First-principles data

1. Ag2CdGeTe3Se [Cm, #8], Ag vacancy (VAg): r2SCAN+rVV10 with HSE06 band edges transition level above valence band (0/-1) 0.04 eV, transition level below conduction band (0/-1) 0.60 eV